Compound; Space group; System; Method; Result
wurtzite GaN; P63mc; Mn on Ga's site next to Sn on Ga's site, charge +1, spin 2, about C1 symmetry, nucleus: Ga with 4 N at 1.94 to 1.95 Å, 3.11 Å from the atom with the most spin; DD-PBE0 on HSE06 geometries; "quadrupole coupling eQVzz/h of ⁶⁹Ga -3.29 MHz; net spin on the atom (in its Voronoi cell) 0.011 electrons"
β-Ga2O3; C2/m; Os-for-Ga substitution (OsGa), charge +1, spin 1, on the Ga site with 6 O at a mean 2.00 Å, about Cs symmetry, nucleus: Ga with 6 O at 1.91 to 2.16 Å, 3.14 Å from the atom with the most spin, mean of 2 alike; HSE06; "quadrupole coupling eQVzz/h of ⁶⁹Ga 12.5 MHz; field-gradient asymmetry η 0.55; net spin on the atom (in its Voronoi cell) 0.007 electrons; net s spin on the atom (in its PAW sphere) 0.004 electrons; net p spin on the atom (in its PAW sphere) 0.003 electrons"